Computed values

At the hybrid DFT (HSE06) level, a MgHg₄S₅(101̄0) slab (P3m1, no. 156) (outermost layer Hg₅S₅, subsurface Mg₂Hg₃S₅, from the bulk band edges) shows an ionization potential of 6.19 eV.

At the hybrid DFT (HSE06) level, the (10-10) surface of Ba2Mg12Sn7 (P-3) (ending in Mg over Sn and Ba, from the bulk band edges) shows an ionization potential of 3.09 eV.

According to DFT (r2SCAN), a melilite-type Dy₂Be₂GeO₇(100) slab (outermost layer O, subsurface Dy, from the bulk band edges) (remark: 4f levels left out) has an ionization potential of 6.55 eV.

According to DFT (r2SCAN), an YPS(001) slab (Pnma, no. 62) (outermost layer S, subsurface S and Y, from the bulk band edges) has an ionization potential of 5.63 eV.

At the hybrid DFT (HSE06) level, the (10-4) surface of CaFeF5 (P21/c) (ending in 2 F over CaFeF, from the bulk band edges) shows an ionization potential of 9.22 eV.

At the DFT (r2SCAN) level, a Ba₃Rh(CN)₃(0001) slab (P6₃/m, no. 176) (outermost layer Ba3Rh(CN)3, subsurface Ba3Rh(CN)3, from the bulk band edges) shows an ionization potential of 2.41 eV.

At the hybrid DFT (HSE06) level, a Mg₂NiO₃(103) slab (Immm, no. 71) (outermost layer Mg₂NiO₃, subsurface Mg₂NiO₃, from the bulk band edges) shows an ionization potential of 5.61 eV.

At the hybrid DFT (HSE06) level, a SrLa₃MgAlO₈(110) slab (Amm2, no. 38) (outermost layer SrLa₃MgAlO₈, subsurface SrLa₃MgAlO₈, from the bulk band edges) shows an ionization potential of 5.08 eV.

According to r2SCAN+rVV10, a RbAgUS₃(001) slab (Cmcm, no. 63) (outermost layer S, subsurface U, from the bulk band edges) has an ionization potential of 5.08 eV.

According to DFT (r2SCAN), the (100) surface of Al2Mo3O12 (Pbcn) (ending in O over O and MoO, from the bulk band edges) has an ionization potential of 8.80 eV.

According to hybrid DFT (HSE06), a KNiCl₃(112̄0) slab (P6₃cm, no. 185) (outermost layer KCl, subsurface 2 Cl, from the bulk band edges) has an ionization potential of 7.03 eV.

At the r2SCAN+rVV10 level, the (11-20) surface of In7S10 (R32) (ending in S over 2 S, from the bulk band edges) shows an ionization potential of 6.40 eV.